DFT results

| crystal | case | functional | remark | result |
|---|---|---|---|---|
| rearranged clean β-Si3N4(0001) + 5.3 Cl(ads) per nm² | periodic surface cell, 1.50 nm² in area | HSE06//r2SCAN+rVV10 | a rebuilt layer, which a real surface needn't reach | ΔE_vac vs. the unmodified surface (referenced to the potential deep in the slab) 0.44 eV |
| O on N's site with added H near the interface of pseudomorphic Al0.25Ga0.75N on GaN(0001) | 3.4 Å into the Al0.25Ga0.75N from interface 1, the Ga face, (0001), of GaN against Al0.25Ga0.75N | r2SCAN | one site in one model; shallow levels aren't counted; its depth differs with its charge | stable defect charge at EF − EV = 0, with EV that of GaN 2 e; favored charge state under n-type-limit conditions, EF = EC of GaN 0.00 e |
| amorphous In-Zn oxide (In:Zn = 1:1) | In atom (bonded to 5 O; 3.79 Å from the defect) at an O vacancy holding one H (charge -1; as H on metal; the missing O was bonded to 1 In and 2 Zn; nearest metals Zn at 1.7 Å, Zn at 1.9 Å, In at 2.1 Å, Zn at 3.3 Å and Zn at 3.5 Å) | HSE06 on r2SCAN geometries | such values missed their lab check, which had only other elements; a learned potential made the glass; it may ionize in a larger cell; metals trap two of the electrons, and in HSE06 such forms are almost never as stable as charge +1 | indium-115 quadrupolar coupling C_Q -157 MHz |
| amorphous SiO2 surface carrying 4.1 × 10¹⁴ OH/cm² | band of the Si-O stretch of OH bonded to Si (mixed with the antisymmetric Si-O stretch of O bonded to two Si; the lower in wavenumber of 2 such; 2 modes per cell) at the reacting site after the step O-H* + O-SiMe2(NMe2)* → (O)2SiMe2* + HNMe2 (earlier: SiMe2(NMe2)2 binds at O-H and loses NMe2 as HNMe2), computational cell 1.5 nm² in area | PBEsol | one small patch, and a learned potential made the glass; the product may have lower forms | ⟨d⟩ of the stretching bonds 1.620 Å |